| Crystal | Symmetry | Case | Theory | Remark | Result |
|---|---|---|---|---|---|
| InGaN2 | Amm2 | neutral N vacancy (site 3 of 5), 32-atom cell | r2SCAN | - | mean outward NN displacement Δr around the defect -0.109 Å; largest displacement of a host atom 0.138 Å |
| intermetallic Y3Cu | P4/mmm | - | MACE-MPA-0 (machine-learned potential) | - | E_f -0.09 eV atom⁻¹ |
| Sn3GeSi10 | Cm | neutral Ge antisite on the Si site (site 2 of 10), 42-site supercell | HSE06 | doubtful: the average over energy may be far from the value at the Fermi level itself, and can even change the other way | electronic density of states near the Fermi level (within about 0.4 eV) 0.049 states/eV per atom |
| MgCdHg2S4 (magnesium cadmium mercury sulfide) | I-42m | - | PET-OMAD-S (machine-learned potential) | - | E_f -0.60 eV atom⁻¹ |